Calculated properties

[a mean-field microkinetic model on RPBE//rev-vdW-DF2 (worse than guessing on published processes)] thermal ALD of Rh on Rh(211) from Rh(hfac)(CO)2, then O2, then H2, doses: 10 Pa for 2 s then 100 Pa for 10 s then 100 Pa for 10 s, with 5 s purges, hfac: hexafluoroacetylacetonate (remark: this model missed its lab check; every site acts as a step edge in the model; the precursor already loosens a ligand as it lands; the model has no sink for the precursor's carbon, so any that stays limits growth; saturation is unsure, as dense layers rebuild the surface; self-limited growth): net growth per cycle (GPC) of Rh at 300 °C = 2.5 atoms/nm²